crystal & symmetry & theory & result \\
\hline
BiRu$_{2}$O$_{6}$ & P$\bar{3}$1m, trigonal & r2SCAN+DMFT at 600 K & smaller of the magnetic-ion shares of the valence and conduction band edge states in DMFT, taken as 0 when no gap exists or a wide band sets it 0.00 % \\
Mg3Cd & P63/mmc & r2SCAN+rVV10 & magnetic moment per atom 0.00 μB/atom \\